{"compound": "orthorhombic CsPbBr3 (0 1 0) surface", "system": "4.5 Å thick film", "method": "PBEsol", "ionization potential [eV]": 6.3, "measured": "CsPbBr3 (Pnma): ionisation energy 5.91 eV (film, UPS)"}
{"compound": "trigonal CdHgZn2S4 (11-20) surface", "space_group": "P3m1, no. 156", "system": "9.8 Å thick film", "method": "PBEsol", "ionization potential [eV]": 5.8}
{"compound": "BiCuSeO", "space_group": "P4/nmm", "system": "(100) surface, 3.9 Å film", "method": "r²SCAN", "ionization potential [eV]": 3.9}
{"compound": "monoclinic AlTaO4 (0 0 1) surface", "space_group": "P2/c, no. 13", "system": "9.8 Å thick film", "method": "SCAN", "ionization potential [eV]": 7.1}
{"compound": "orthorhombic YAlO3 (1 0 0) surface", "space_group": "Pnma, no. 62", "system": "10.7 Å thick film", "method": "revPBE", "ionization potential [eV]": 6.1}
{"compound": "rhombohedral MgCdSe2 (11-20) surface", "space_group": "R3m, no. 160", "system": "8.6 Å thick film", "method": "PBE+D3(BJ)", "ionization potential [eV]": 6.0}
{"compound": "rhombohedral ScAlO3 (11-20) surface", "space_group": "R3c, no. 161", "system": "10.1 Å thick film", "method": "PBEsol", "ionization potential [eV]": 6.7}
{"compound": "W3Te2Se4", "system": "sheet", "method": "PBEsol", "ionization potential [eV]": 4.9}
{"compound": "wurtzite-derived MgGeN2 (1 0 0) surface", "system": "13.7 Å thick film", "method": "LDA", "ionization potential [eV]": 4.9}
{"compound": "Mo2SeSTe2", "system": "sheet", "method": "PBE", "remark": "doubtful", "ionization potential [eV]": 4.6}
{"compound": "tetragonal CaC2 (0 0 1) surface", "space_group": "I4/mmm, no. 139", "system": "9.5 Å thick film", "method": "LDA", "ionization potential [eV]": 6.0}
{"compound": "orthorhombic Al2SeS (1 0 0) surface", "space_group": "Pmn2_1, no. 31", "system": "11.2 Å thick film", "method": "PBE", "ionization potential [eV]": 5.3}
{"compound": "Sn2SiGeS8", "system": "freestanding sheet", "method": "PBE", "ionization potential [eV]": 6.5}
{"compound": "O3-NaCoO2 (11-20) surface", "system": "5.9 Å thick film", "method": "PBE", "ionization potential [eV]": 3.4}
{"compound": "monoclinic SnPtS4", "space_group": "C2/m, no. 12", "system": "freestanding sheet, 1 layer thick", "method": "PBE0@PBE", "ionization potential [eV]": 7.1}
{"compound": "θ-Al2O3 (1 0 0) surface", "space_group": "C2/m, no. 12", "system": "5.8 Å thick film", "method": "PBE", "ionization potential [eV]": 7.0}
{"compound": "monoclinic Sb2BiBrI2 (1 0 0) surface", "space_group": "P2_1, no. 4", "system": "8.7 Å thick film", "method": "HSE06@PBE", "ionization potential [eV]": 5.8}
{"compound": "monoclinic Sb4Se3Te3 (0 1 0) surface", "space_group": "C2/m, no. 12", "system": "8.3 Å thick film", "method": "PBE", "ionization potential [eV]": 4.8}
{"compound": "Sc4SeTe4S", "system": "freestanding sheet", "method": "r²SCAN", "ionization potential [eV]": 5.5}
{"compound": "SiC", "space_group": "P-6m2", "system": "(11-20) surface, 9.3 Å film", "method": "PBEsol", "ionization potential [eV]": 5.0, "measured": "SiC (phase not stated): ionisation energy 6.5 eV (approximate value)"}
{"compound": "rhombohedral Bi2Te3", "space_group": "R-3m, no. 166", "system": "freestanding sheet, 3-layer", "method": "HSE06", "ionization potential [eV]": 5.1, "measured": "Bi2Te3 (R-3m): ionisation energy 5.3 eV (photoemission threshold)"}
{"compound": "trigonal Sb2Cl3I3", "space_group": "P31m, no. 157", "system": "freestanding sheet, 2-layer", "method": "rSCAN", "remark": "doubtful", "ionization potential [eV]": 7.2}
{"compound": "TiVO4", "space_group": "Cmmm", "system": "(100) surface, 6.5 Å film", "method": "PW91", "ionization potential [eV]": 5.6}
{"compound": "alpha-quartz SiO2 (0001) surface", "space_group": "P3_121, no. 152", "system": "5.5 Å thick film", "method": "HSE06@PBE", "ionization potential [eV]": 9.7, "measured": "SiO2 (amorphous): ionisation energy 9.4 eV"}